N-doped Si₃Ge (P-4m2, 1.5×10²¹ cm⁻³, 12.5% of Ge sites substituted), ordered alloy, periodic array of neutral dopants, at the undoped r2SCAN lattice, site symmetry m, no spin-orbit coupling by LAK on r2SCAN geometries (remark: not checked against measurements; another form is close in energy, and other methods may prefer it; other states lie between the host-like edges) -> calculated bandgap shift upon doping, measured between the host-like band edges -0.034 eV
heavily calcium-doped ZnO (P63mc, 2.78% of the zinc replaced, 1.2×10²¹ dopant atoms/cm³), periodic charge-neutral doping, pristine r2SCAN lattice constants, SOC not included by HSE06 on r2SCAN geometries (remark: this method missed its lab check) -> calculated bandgap shift upon doping, measured between the host-like band edges 0.086 eV
2H-WS₂ (P63/mmc) substitutionally doped with chlorine to 7.7×10²⁰ cm⁻³ (2.08% of the sulfur sites), ordered uncharged dopants in a bulk layered crystal, r2SCAN+rVV10-optimized lattice of the undoped material, spin-orbit effects ignored by r2SCAN on r2SCAN+rVV10 geometries (remark: the same calculation in HSE06 missed its lab check) -> calculated bandgap shift upon doping, measured between the host-like band edges -0.052 eV
InAs:B (F-43m, N_B = 5.6×10²⁰ cm⁻³, 3.12% of In sites), ordered neutral dopants, r2SCAN+rVV10 lattice parameters of the pristine host, spin-orbit coupling neglected by LAK on r2SCAN geometries (remark: the same calculation in HSE06 missed its lab check) -> calculated bandgap shift upon doping, measured between the host-like band edges -0.144 eV
germanium-doped R3m InGaZnO₄ with a dopant concentration of 3.1×10²¹ cm⁻³ (25% of the gallium sites), crystal with separate Ga and Zn layers, neutral dopants in a periodic supercell, undoped r2SCAN lattice parameters, without SOC by TASK on r2SCAN geometries (remark: the same calculation in HSE06 missed its lab check) -> calculated bandgap shift upon doping, measured between the host-like band edges -0.277 eV
3C-SiC (F-43m) with P on 3.7% of the C sites (1.8×10²¹ cm⁻³), periodic array of neutral dopants, at the undoped r2SCAN lattice, no spin-orbit coupling by LAK on r2SCAN geometries (remark: the same calculation in HSE06 missed its lab check) -> calculated bandgap shift upon doping, measured between the host-like band edges -0.200 eV
β-Ga2O3 (C2/m) with Tl on 8.33% of the Ga sites (3.2×10²¹ cm⁻³), periodic array of neutral dopants, site beside 6 O, at the undoped r2SCAN lattice, site symmetry m, no spin-orbit coupling by LAK on r2SCAN geometries (remark: the same calculation in HSE06 missed its lab check) -> calculated bandgap shift upon doping, measured between the host-like band edges -0.299 eV
InAs:Si (F-43m, N_Si = 6.6×10²⁰ cm⁻³, 3.7% of As sites), ordered neutral dopants, r2SCAN+rVV10 lattice parameters of the pristine host, spin-orbit coupling neglected by HSE06 on r2SCAN geometries (remark: this method missed its lab check) -> calculated bandgap shift upon doping, measured between the host-like band edges -0.039 eV
As-doped Si₃Ge (P-4m2, 3.12% of Ge sites substituted, 3.8×10²⁰ cm⁻³), neutral dopants arranged periodically in an ordered alloy, fixed undoped r2SCAN cell, without spin-orbit interaction by DFT (r2SCAN) (remark: the same calculation in HSE06 missed its lab check) -> calculated bandgap shift upon doping, measured between the host-like band edges -0.061 eV
heavily yttrium-doped ZnO (P63mc, 6.25% of the zinc replaced, 2.6×10²¹ dopant atoms/cm³), periodic charge-neutral doping, pristine r2SCAN lattice constants, SOC not included by TASK on r2SCAN geometries (remark: the same calculation in HSE06 missed its lab check) -> calculated bandgap shift upon doping, measured between the host-like band edges -0.084 eV
F-doped In₂O₃ (Ia-3, 9.5×10²⁰ cm⁻³, 2.08% of O sites substituted), periodic charge-neutral doping, pristine r2SCAN lattice constants, SOC not included by TASK on r2SCAN geometries (remark: the same calculation in HSE06 missed its lab check) -> calculated bandgap shift upon doping, measured between the host-like band edges -0.079 eV
SiGe:C (F-43m, N_C = 3.7×10²⁰ cm⁻³, 1.56% of Si sites), neutral dopants arranged periodically in an ordered alloy, fixed undoped r2SCAN cell, without spin-orbit interaction by TASK on r2SCAN geometries (remark: the same calculation in HSE06 missed its lab check; other states lie between the host-like edges) -> calculated bandgap shift upon doping, measured between the host-like band edges -0.009 eV
In-doped Si₃Ge (P-4m2, 1.56% of Ge sites substituted, 1.9×10²⁰ cm⁻³), neutral dopants arranged periodically in an ordered alloy, fixed undoped r2SCAN cell, without spin-orbit interaction by LAK on r2SCAN geometries (remark: the same calculation in HSE06 missed its lab check) -> calculated bandgap shift upon doping, measured between the host-like band edges -0.071 eV
hafnium-doped R3m InGaZnO₄ with a dopant concentration of 1.4×10²¹ cm⁻³ (11.1% of the gallium sites), crystal with separate Ga and Zn layers, neutral dopants in a periodic supercell, undoped r2SCAN lattice parameters, without SOC by TASK on r2SCAN geometries (remark: the same calculation in HSE06 missed its lab check) -> calculated bandgap shift upon doping, measured between the host-like band edges 0.066 eV
2H-WSe₂ (P63/mmc) substitutionally doped with arsenic to 3.2×10²⁰ cm⁻³ (1% of the selenium sites), ordered uncharged dopants in a bulk layered crystal, r2SCAN+rVV10-optimized lattice of the undoped material, spin-orbit effects ignored by TASK on r2SCAN+rVV10 geometries (remark: the same calculation in HSE06 missed its lab check) -> calculated bandgap shift upon doping, measured between the host-like band edges -0.035 eV
β-Ga2O3 (C2/m) with In on 4.17% of the Ga sites (1.6×10²¹ cm⁻³), periodic array of neutral dopants, site beside 6 O, at the undoped r2SCAN lattice, site symmetry m, no spin-orbit coupling by LAK on r2SCAN geometries (remark: the same calculation in HSE06 missed its lab check) -> calculated bandgap shift upon doping, measured between the host-like band edges 0.034 eV
3C polytype of SiC (F-43m) in which phosphorus substitutes for 1.56% of the silicon atoms (7.6×10²⁰ dopants per cm³), periodic charge-neutral doping, pristine r2SCAN lattice constants, SOC not included by HSE06 on r2SCAN geometries (remark: this method missed its lab check) -> calculated bandgap shift upon doping, measured between the host-like band edges -0.040 eV
SnO₂ (P42/mnm) heavily doped with W to 1.1×10²¹ cm⁻³ (4.17% substitution of Sn), periodic charge-neutral doping, pristine r2SCAN lattice constants, SOC not included by TASK on r2SCAN geometries (remark: the same calculation in HSE06 missed its lab check; dopant states pin the Fermi level, so the carrier count is an estimate) -> calculated bandgap shift upon doping, measured between the host-like band edges 0.112 eV
F-43m phase of InAs with Sn-for-In substitution at 6.25% of the In positions (doping level 1.1×10²¹ cm⁻³), ordered neutral dopants, r2SCAN+rVV10 lattice parameters of the pristine host, spin-orbit coupling neglected by LAK on r2SCAN geometries (remark: the same calculation in HSE06 missed its lab check) -> calculated bandgap shift upon doping, measured between the host-like band edges -0.103 eV
SiC (polytype 3C, space group F-43m, dopant N, C-site dopant occupancy 3.12%, concentration 1.5×10²¹ cm⁻³), periodic charge-neutral doping, pristine r2SCAN lattice constants, SOC not included by TASK on r2SCAN geometries (remark: the same calculation in HSE06 missed its lab check) -> calculated bandgap shift upon doping, measured between the host-like band edges -0.012 eV
Bi-doped Si₃Ge (P-4m2, 1.5×10²¹ cm⁻³, 12.5% of Ge sites substituted), neutral dopants arranged periodically in an ordered alloy, fixed undoped r2SCAN cell, without spin-orbit interaction by DFT (r2SCAN) (remark: the same calculation in HSE06 missed its lab check) -> calculated bandgap shift upon doping, measured between the host-like band edges -0.319 eV
Sb-doped Si₃Ge (P-4m2, 6.25% of Ge sites substituted, 7.5×10²⁰ cm⁻³), neutral dopants arranged periodically in an ordered alloy, fixed undoped r2SCAN cell, without spin-orbit interaction by LAK on r2SCAN geometries (remark: the same calculation in HSE06 missed its lab check) -> calculated bandgap shift upon doping, measured between the host-like band edges -0.071 eV
heavily aluminum-doped ZnO (P63mc, 2.78% of the zinc replaced, 1.2×10²¹ dopant atoms/cm³), periodic charge-neutral doping, pristine r2SCAN lattice constants, SOC not included by DFT (r2SCAN) (remark: the same calculation in HSE06 missed its lab check) -> calculated bandgap shift upon doping, measured between the host-like band edges -0.013 eV
Al-doped In₂O₃ (Ia-3, 9.5×10²⁰ cm⁻³, 3.12% of In sites substituted), ordered array of neutral impurities, 6 nearest-neighbor O, pure host's r2SCAN lattice, local symmetry -3, spin-orbit coupling neglected by HSE06 on r2SCAN geometries (remark: this method missed its lab check; another form is close in energy, and other methods may prefer it) -> calculated bandgap shift upon doping, measured between the host-like band edges -0.007 eV